Simulation summary

- low-cristobalite SiO2 (101) facet terminated by single silanols at 4.9/nm², V atom (bonded to O and 3 Cl, and to O of the surface) of intact adsorbed VOCl3, adsorbed at a surface density of 0.61 × 10¹⁴ per cm²: r2SCAN ΔSCF on r2SCAN+rVV10 geometries (remark: its lab check passed, but had no case like this; its calibration, in a metal, may not carry over; less sure, as electrons probably drifted into a level that the hole pulls down; less sure for a transition metal in a compound) vanadium 2p3/2 ionisation energy referred to the adsorbate-free surface's vacuum level after calibration against a single measured line 523.63 eV
- gaseous triisopropoxooxovanadium (VO(OiPr)3), V atom (bonded to 4 O), isolated molecule: HSE06 ΔSCF on r2SCAN+rVV10 geometries (remark: its lab check passed, but lacked some of these elements; its calibration, in a metal, may not carry over; less sure for a transition metal in a compound) V 2p3/2 CEBE (vs. vacuum, calibrated to one measured line) 522.51 eV